{"compound": "HfZr2TiN4", "space_group": "P2/m", "system": "+2.4% biaxial strain in the (001) plane", "method": "DFT-r2SCAN", "V/N [A^3/atom]": 12}
{"compound": "Ta2NbPO10", "space_group": "Pmm2", "method": "DFT-r2SCAN", "remark": "doubtful", "average electron effective mass [m_e]": 0.91}
{"compound": "CoGe2", "space_group": "Cmce", "system": "at 2 GPa", "method": "DFT-PBEsol", "maximum distance from Ge to its first-shell neighbors [Å]": 2.968, "relative change in volume ΔV/V0 [%]": -1.295}
{"compound": "rhombohedral Al1 Ga1 N1 P1", "space_group": "No. 160", "method": "PET-MAD-S 1.6 (machine-learned potential)", "V/N [A^3/atom]": 15}